According to r2SCAN meta-GGA, a Zn atom (bonded to 4 O; to 5 O without the defect; 3.60 Å from the defect) at an O vacancy (charge +2; the missing O was bonded to 1 Ga and 2 Zn; nearest metals Zn at 2.2 Å, Zn at 2.4 Å, Ga at 2.5 Å, Ga at 2.7 Å and Ga at 2.7 Å) in melt-quenched amorphous InGaZnO4 (quench rate 270 K/ps) (remark: not checked against measurements; a learned potential made the glass; includes a lasting rearrangement of the glass; without the cell's charged background, about 0.2 eV higher per unit of positive charge; with the core hole its sign may differ) has an initial-state Zn 1s binding-energy shift (relative to its element's mean in the defect-free film) of 0.40 eV and an initial-state Zn 1s binding-energy shift (relative to the same atom without the defect) of 0.41 eV.